{"compound": "interstitial H in amorphous In-Ga-Zn-O with an In:Ga:Zn atomic ratio of 1:4:1", "system": "174-atom supercell, sample 3, E_F at the CBM, referenced to ½H2", "method": "HSE06 (relaxed in HSE06)", "remark": "a learned potential made the glass; not checked against measurements", "E_f at the most stable site (q = +1) [eV]": -0.36, "defect formation energy at the lowest-energy site (q = -1, only the hydride counted for q = -1) [eV]": 0.11}
{"compound": "interstitial H in amorphous In-Ga-Zn-O with an In:Ga:Zn atomic ratio of 4:1:1", "system": "174-atom supercell, sample 7, E_F at the CBM, referenced to ½H2", "method": "HSE06 (relaxed in HSE06)", "remark": "a learned potential made the glass; not checked against measurements; includes a lasting rearrangement of the glass", "minimum E_form over sites (q = -1, hydroxyl next to 2 trapped electrons) [eV]": 0.31}
{"compound": "an O vacancy in amorphous In-Ga-Zn oxide (In:Ga:Zn = 3:1:1)", "system": "mean over samples, Fermi level at the conduction band minimum, against ½O2", "method": "HSE06 (relaxed in HSE06)", "remark": "a learned potential made the glass; not checked against measurements", "E_f at the most stable site (q = +2) [eV]": 1.62, "E_f at the most stable site (q = 0) [eV]": 2.40}
{"compound": "interstitial H in amorphous In-Ga oxide (In:Ga = 2:1)", "system": "mean over samples, Fermi level at the conduction band minimum, against ½H2", "method": "DD-PBE0", "remark": "a learned potential made the glass; not checked against measurements", "E_f at the most stable site (q = +1) [eV]": -0.97, "defect formation energy at the lowest-energy site (q = -1, only the hydride counted for q = -1) [eV]": 0.59}
{"compound": "interstitial H in amorphous In-Ga-Zn-O with an In:Ga:Zn atomic ratio of 10:1:1", "system": "177-atom supercell, sample 5, E_F at the CBM, referenced to ½H2", "method": "HSE06 (relaxed in HSE06)", "remark": "a learned potential made the glass; not checked against measurements", "E_f at the most stable site (q = +1) [eV]": -1.74, "defect formation energy at the lowest-energy site (q = -1, only the hydride counted for q = -1) [eV]": 0.98}
{"compound": "hydrogen interstitial (H_i) in low-density amorphous InGaZnO4, density 4.75 g/cc", "system": "168-atom supercell, sample 2, E_F at the CBM, referenced to ½H2", "method": "DD-PBE0", "remark": "a learned potential made the glass; not checked against measurements", "E_f at the most stable site (q = +1) [eV]": -0.38, "defect formation energy at the lowest-energy site (q = -1, only the hydride counted for q = -1) [eV]": -0.29}
{"compound": "interstitial H in amorphous In-Ga-Zn-O with an In:Ga:Zn atomic ratio of 1:3:6", "system": "154-atom supercell, sample 4, E_F at the CBM, referenced to ½H2", "method": "HSE06 (relaxed in HSE06)", "remark": "a learned potential made the glass; not checked against measurements; includes a lasting rearrangement of the glass", "minimum E_form over sites (q = -1, hydroxyl next to 2 trapped electrons) [eV]": -1.06}
{"compound": "missing oxygen atom in amorphous In-Ga-Zn oxide with In, Ga and Zn in the atomic ratio 1:3:2", "system": "168-atom supercell, sample 1, E_F at the CBM, referenced to ½O2", "method": "DD-PBE0", "remark": "a learned potential made the glass; not checked against measurements", "E_f at the most stable site (q = 0) [eV]": 2.94}
{"compound": "interstitial H in non-crystalline In-Ga oxide of metal ratio In:Ga = 1:5", "system": "180-atom supercell, sample 4, E_F at the CBM, referenced to ½H2", "method": "r2SCAN", "remark": "a learned potential made the glass; not checked against measurements; includes a lasting rearrangement of the glass", "minimum E_form over sites (q = -1, hydroxyl next to 2 trapped electrons) [eV]": 0.04}
{"compound": "missing oxygen atom in amorphous In-Ga-Zn oxide with In, Ga and Zn in the atomic ratio 5:1:3", "system": "168-atom supercell, sample 6, E_F at the CBM, referenced to ½O2", "method": "DD-PBE0", "remark": "a learned potential made the glass; not checked against measurements", "E_f at the most stable site (q = +2) [eV]": 1.92, "E_f at the most stable site (q = 0) [eV]": 2.53}
{"compound": "interstitial H in non-crystalline In-Ga oxide of metal ratio In:Ga = 1:1", "system": "180-atom supercell, sample 5, E_F at the CBM, referenced to ½H2", "method": "r2SCAN", "remark": "a learned potential made the glass; not checked against measurements; the trap may ionise in a larger cell; includes a lasting rearrangement of the glass", "minimum E_form over sites (q = -1, hydroxyl next to 2 trapped electrons) [eV]": 0.41}
{"compound": "an O vacancy in amorphous In-Ga-Zn oxide (In:Ga:Zn = 2:1:3)", "system": "162-atom sample no. 4, Fermi level at the conduction band minimum, against ½O2", "method": "HISS", "remark": "a learned potential made the glass; not checked against measurements", "E_f at the most stable site (q = 0) [eV]": 2.81}
{"compound": "interstitial H in amorphous In-Ga-Zn-O with an In:Ga:Zn atomic ratio of 2:1:2", "system": "161-atom supercell, sample 1, E_F at the CBM, referenced to ½H2", "method": "HSE06 (relaxed in HSE06)", "remark": "a learned potential made the glass; not checked against measurements", "E_f at the most stable site (q = +1) [eV]": -1.03, "defect formation energy at the lowest-energy site (q = -1, only the hydride counted for q = -1) [eV]": 1.05}
{"compound": "missing oxygen atom in amorphous In-Ga-Zn oxide with In, Ga and Zn in the atomic ratio 2:1:1", "system": "171-atom supercell, sample 5, E_F at the CBM, referenced to ½O2", "method": "HSE06 (relaxed in HSE06)", "remark": "a learned potential made the glass; not checked against measurements; corrected for the glass's own relaxation", "E_f at the most stable site (q = +2) [eV]": 2.15}
{"compound": "interstitial H in amorphous In-Ga-Zn-O with an In:Ga:Zn atomic ratio of 4:2:3", "system": "168-atom supercell, sample 2, E_F at the CBM, referenced to ½H2", "method": "HSE06 (relaxed in HSE06)", "remark": "a learned potential made the glass; not checked against measurements", "E_f at the most stable site (q = +1) [eV]": -1.36, "defect formation energy at the lowest-energy site (q = -1, only the hydride counted for q = -1) [eV]": 0.46, "minimum E_form over sites (q = -1, hydroxyl next to 2 trapped electrons) [eV]": 0.29}
{"compound": "interstitial H in amorphous In-Ga-Zn-O with an In:Ga:Zn atomic ratio of 2:3:1", "system": "174-atom supercell, sample 4, E_F at the CBM, referenced to ½H2", "method": "HSE06 (relaxed in HSE06)", "remark": "a learned potential made the glass; not checked against measurements; includes a lasting rearrangement of the glass", "minimum E_form over sites (q = -1, hydroxyl next to 2 trapped electrons) [eV]": 0.00}